Simulation summary

Crystal; Space group; Case; Functional; Result
TaWSe2Te2; P3m1, No. 156; -; r²SCAN+rVV10; "a-axis length 3.492 Å; cell parameter along the c axis 27.23 Å"
Li2MgIn; Fm-3m, No. 225; substitutional sodium on the lithium site (Na_Li), 1 in 16; r2SCAN; "a-axis length 6.733 Å; avg. dopant–NN distance (8 neighbors) 3.028 Å; volume change per atom 2.683 %"
HfAgGe2; P4/nmm; -; r2SCAN; "a-axis length 3.840 Å; cell parameter along the c axis 9.587 Å; ρ 10.14 g/cm^3; mean nearest-neighbour distance 2.746 Å; Ag–neighbour distance averaged over the 8 closest atoms 2.734 Å"
MgPbSe2; R3m, No. 160; substitutional bismuth on the magnesium site (Bi_Mg), 1 in 7; r2SCAN; "a-axis length 4.042 Å; cell parameter along the c axis 21.74 Å; avg. dopant–NN distance (6 neighbors) 2.914 Å; volume change per atom 2.711 %"